| Formula | System | Method | Remark | ΔE_B(O 1s, initial state) with respect to the pristine-film O average [eV] | Initial-state O 1s core-level binding energy shift relative to the same atom in the defect-free structure [eV] |
|---|---|---|---|---|---|
| a-In-Ga-O (cation ratio In:Ga = 1:1) | O atom (bonded to 3 In and 1 Ga; 3.03 Å from the defect) at interstitial H (charge -1; as H on metal; nearest metals In at 1.9 Å, In at 2.3 Å, In at 2.7 Å, In at 3.2 Å and Ga at 3.4 Å) | r2SCAN | not checked against measurements; a learned potential made the glass; usually not the lowest form at this charge; without the cell's charged background, about 0.2 eV higher per unit of positive charge; with the core hole its sign may differ | 0.53 | -0.27 |
| non-crystalline InGaZnO4 | O atom (bonded to 1 In, 1 Ga and 1 Zn; to 1 In, 1 Ga and 2 Zn without the defect; 3.81 Å from the defect) at interstitial H (charge -1; as a hydroxyl; nearest metals Zn at 2.3 Å, Ga at 2.4 Å, Zn at 2.6 Å, Ga at 2.7 Å and Zn at 2.7 Å) | r2SCAN | not checked against measurements; a learned potential made the glass; the structure isn't a minimum in HSE06; it may ionize in a larger cell; metals trap two of the electrons, and in HSE06 such forms are almost never as stable as charge +1; includes a lasting rearrangement of the glass; without the cell's charged background, about 0.2 eV higher per unit of positive charge; with the core hole its sign may differ | 0.15 | -0.45 |
| non-crystalline In–Ga–Zn oxide with [In]:[Ga]:[Zn] = 4:2:3 | O atom (neighbours Ga at 1.82 Å (which has 4 O), Zn at 2.04 Å (3 O), In at 2.10 Å (5 O); 2.38 Å from the defect) at an O vacancy (charge +2; the missing O was bonded to 2 In, 1 Ga and 1 Zn; nearest metals Zn at 1.8 Å, Ga at 2.5 Å, In at 2.6 Å, In at 2.7 Å and Zn at 3.5 Å) | r2SCAN | not checked against measurements; a learned potential made the glass; the structure isn't a minimum in HSE06; without the cell's charged background, about 0.2 eV higher per unit of positive charge; with the core hole its sign may differ | 0.20 | 0.76 |
| a-Ga-Zn-O (cation ratio Ga:Zn = 1:5) | O atom (bonded to 3 Zn; to 4 Zn without the defect; 4.00 Å from the defect) at an O vacancy (charge 0; the missing O was bonded to 4 Zn; nearest metals Zn at 1.5 Å, Zn at 1.6 Å, Zn at 2.3 Å, Zn at 2.4 Å and Zn at 3.6 Å) | r2SCAN | not checked against measurements; a learned potential made the glass; with the core hole its sign may differ | -0.55 | -0.34 |
| non-crystalline In–Ga–Zn oxide with [In]:[Ga]:[Zn] = 1:3:6 | O atom (bonded to 2 Ga and 1 Zn; 3.34 Å from the defect) at interstitial H (charge -1; as a hydroxyl; nearest metals Zn at 2.4 Å, Zn at 2.5 Å, Ga at 2.8 Å, Ga at 2.9 Å and Zn at 2.9 Å) | r2SCAN | not checked against measurements; a learned potential made the glass; it may ionize in a larger cell; metals trap two of the electrons, and in HSE06 such forms are almost never as stable as charge +1; without the cell's charged background, about 0.2 eV higher per unit of positive charge; with the core hole its sign may differ | -0.20 | 0.05 |
| non-crystalline In–Ga–Zn oxide with [In]:[Ga]:[Zn] = 5:1:6 | O atom (bonded to 1 In and 3 Zn; 3.95 Å from the defect) at interstitial H (charge -1; as a hydroxyl; nearest metals Zn at 2.4 Å, Zn at 2.5 Å, Zn at 2.5 Å, Ga at 2.7 Å and In at 2.8 Å) | r2SCAN | not checked against measurements; a learned potential made the glass; it may ionize in a larger cell; metals trap two of the electrons, and in HSE06 such forms are almost never as stable as charge +1; includes a lasting rearrangement of the glass; without the cell's charged background, about 0.2 eV higher per unit of positive charge; with the core hole its sign may differ | -0.27 | -0.06 |
| non-crystalline In–Ga–Zn oxide with [In]:[Ga]:[Zn] = 1:1:4 | O atom (bonded to 1 In and 3 Zn; 2.84 Å from the defect) at an O vacancy holding one H (charge -1; as H on metal; the missing O was bonded to 1 In and 3 Zn; nearest metals Ga at 1.5 Å, In at 1.8 Å, Zn at 2.5 Å, Zn at 2.6 Å and Zn at 3.3 Å) | r2SCAN | not checked against measurements; a learned potential made the glass; metals trap two of the electrons, and in HSE06 such forms are almost never as stable as charge +1; without the cell's charged background, about 0.2 eV higher per unit of positive charge; with the core hole its sign may differ | -0.17 | -0.11 |
| non-crystalline In–Ga–Zn oxide with [In]:[Ga]:[Zn] = 2:1:2 | O atom (bonded to 2 In and 1 Zn; 3.00 Å from the defect) at an O vacancy (charge +2; the missing O was bonded to 1 In, 1 Ga and 1 Zn; nearest metals Zn at 2.3 Å, Ga at 2.7 Å, In at 3.0 Å, In at 3.1 Å and Ga at 3.4 Å) | r2SCAN | not checked against measurements; a learned potential made the glass; without the cell's charged background, about 0.2 eV higher per unit of positive charge; with the core hole its sign may differ | -0.21 | 0.21 |